First-principles data

compound, symmetry, system, theory, remark, quadrupolar coupling constant χ of oxygen-17 [MHz]
monoclinic hafnium dioxide, "P2_1/c, no. 14", "W-Sc pair (WHf–ScHf), charge 0, spin 1/2, about C1 symmetry, nucleus: O with 1 W at 1.92 Å and 2 Hf at 2.15 to 2.18 Å, 1.92 Å from the atom with the most spin", r2SCAN on HSE06 geometries, "the sign means little, as η is near 1", -2.31